DFT results

| Compound | Case | Theory | Remark | Result |
|---|---|---|---|---|
| interstitial La in amorphous Ta2N | relaxed from the largest voids, mean over sites | RPBE on r2SCAN geometries | the same calculation in r2SCAN missed its lab check; a learned potential made the glass; other atoms move most in some hops; an estimate, as the glass settled further at some sites; single hops understate the barrier to diffusion | solution energy at the easiest hop's saddle (against bulk La) 3.27 eV |
| interstitial Sn in amorphous Ta50C25N25 | relaxed from the largest voids, mean over sites | RPBE on r2SCAN geometries | the same calculation in r2SCAN missed its lab check; a learned potential made the glass; other atoms move most in some hops; a lower path may be missing; an estimate, as the glass settled further at some sites; the glass settled further at some sites; single hops understate the barrier to diffusion | solution energy at the easiest hop's saddle (against bulk Sn) 4.02 eV |
| interstitial Pt in amorphous Ta39Al14N47 | relaxed from the largest voids, mean over sites | r2SCAN | this method missed its lab check; a learned potential made the glass; an estimate, as the glass settled further at some sites; other atoms move most in some hops; single hops understate the barrier to diffusion | solution energy at the easiest hop's saddle (against bulk Pt) 2.11 eV |
| an extra Ga atom in amorphous TaC | relaxed from the largest voids, mean over sites | PBEsol on r2SCAN geometries | the same calculation in r2SCAN missed its lab check; a learned potential made the glass; the glass settled further at some sites; an estimate, as the glass settled further at some sites; a lower path may be missing; other atoms move most in some hops; single hops understate the barrier to diffusion | solution energy at the easiest hop's saddle (against bulk Ga) 1.93 eV |
| interstitial Zn in amorphous Ru50Ti50 | relaxed from the largest voids, mean over sites | r2SCAN | not checked against measurements; a learned potential made the glass; some hops don't start from their lowest state | solution energy at the easiest hop's saddle (against bulk Zn) 1.23 eV |
| interstitial Zr in amorphous W2N | relaxed from the largest voids, mean over sites | RPBE on r2SCAN geometries | the same calculation in r2SCAN missed its lab check; a learned potential made the glass; an estimate, as the glass settled further at some sites; single hops understate the barrier to diffusion | solution energy at the easiest hop's saddle (against bulk Zr) 0.87 eV |
| interstitial Sn in amorphous W2N | relaxed from the largest voids, mean over sites | r2SCAN | this method missed its lab check; a learned potential made the glass; an estimate, as the glass settled further at some sites; a lower path may be missing; the glass settled further at some sites; single hops understate the barrier to diffusion | solution energy at the easiest hop's saddle (against bulk Sn) 4.19 eV |
| interstitial Ag in amorphous TaB2 | relaxed from the largest voids, mean over sites | RPBE on r2SCAN geometries | the same calculation in r2SCAN missed its lab check; a learned potential made the glass; other atoms move most in some hops; an estimate, as the glass settled further at some sites; single hops understate the barrier to diffusion | solution energy at the easiest hop's saddle (against bulk Ag) 4.99 eV |
| interstitial Cu in amorphous Ta36Si14N50 | relaxed from the largest voids, mean over sites | r2SCAN | this method missed its lab check; a learned potential made the glass; other atoms move most in some hops; some hops end in hardly any well; the glass settled further at some sites; an estimate, as the glass settled further at some sites; single hops understate the barrier to diffusion | solution energy at the easiest hop's saddle (against bulk Cu) 1.79 eV |
| interstitial Li in amorphous Ni50Zr50 | relaxed from the largest voids, mean over sites | r2SCAN | not checked against measurements; a learned potential made the glass; some hops end in hardly any well | solution energy at the easiest hop's saddle (against bulk Li) 1.50 eV |
| interstitial Ga in amorphous Pd80Si20 | relaxed from the largest voids, mean over sites | RPBE on r2SCAN geometries | not checked against measurements; a learned potential made the glass; other atoms move most in some hops | solution energy at the easiest hop's saddle (against bulk Ga) -0.16 eV |
| interstitial Ga in amorphous TaB2 | relaxed from the largest voids, mean over sites | PBEsol on r2SCAN geometries | the same calculation in r2SCAN missed its lab check; a learned potential made the glass; an estimate, as the glass settled further at some sites; other atoms move most in some hops; single hops understate the barrier to diffusion | solution energy at the easiest hop's saddle (against bulk Ga) 3.69 eV |
| interstitial K in amorphous Ta2N | relaxed from the largest voids, mean over sites | r2SCAN | this method missed its lab check; a learned potential made the glass; an estimate, as the glass settled further at some sites; single hops understate the barrier to diffusion | solution energy at the easiest hop's saddle (against bulk K) 6.33 eV |
| interstitial Zn in amorphous NbN | relaxed from the largest voids, mean over sites | r2SCAN | this method missed its lab check; a learned potential made the glass; other atoms move most in some hops; an estimate, as the glass settled further at some sites; single hops understate the barrier to diffusion | solution energy at the easiest hop's saddle (against bulk Zn) 2.68 eV |
| an extra Pd atom in amorphous W4N | relaxed from the largest voids, mean over sites | r2SCAN | this method missed its lab check; a learned potential made the glass; some hops end in hardly any well; an estimate, as the glass settled further at some sites; single hops understate the barrier to diffusion | solution energy at the easiest hop's saddle (against bulk Pd) 2.87 eV |
| interstitial V in amorphous Ta50N32O18 | relaxed from the largest voids, mean over sites | PBEsol on r2SCAN geometries | the same calculation in r2SCAN missed its lab check; a learned potential made the glass; an estimate, as the glass settled further at some sites; other atoms move most in some hops; some hops don't start from their lowest state; single hops understate the barrier to diffusion | solution energy at the easiest hop's saddle (against bulk V) 0.89 eV |
| interstitial Nb in amorphous Ni55W45 | relaxed from the largest voids, mean over sites | RPBE on r2SCAN geometries | not checked against measurements; a learned potential made the glass; other atoms move most in some hops | solution energy at the easiest hop's saddle (against bulk Nb) 2.49 eV |
| interstitial La in amorphous NbN | relaxed from the largest voids, mean over sites | PBEsol on r2SCAN geometries | the same calculation in r2SCAN missed its lab check; a learned potential made the glass; other atoms move most in some hops; an estimate, as the glass settled further at some sites; single hops understate the barrier to diffusion | solution energy at the easiest hop's saddle (against bulk La) 1.45 eV |
| interstitial La in amorphous Ni50Zr50 | relaxed from the largest voids, mean over sites | PBEsol on r2SCAN geometries | not checked against measurements; a learned potential made the glass; some hops end in hardly any well; other atoms move most in some hops | solution energy at the easiest hop's saddle (against bulk La) 2.48 eV |